Computed values

low-density amorphous InGaZnO4 (5.53 g/cm³), Ga atom (bonded to 5 O; 3.93 Å from the defect) at an O vacancy (charge +2; the missing O was bonded to 2 In and 1 Ga; nearest metals In at 2.4 Å, In at 2.5 Å, Ga at 2.9 Å, Ga at 3.0 Å and Zn at 3.1 Å); LAK on r2SCAN geometries (remark: such values missed their lab check; a learned potential made the glass); C_Q(⁷¹Ga) 20.1 MHz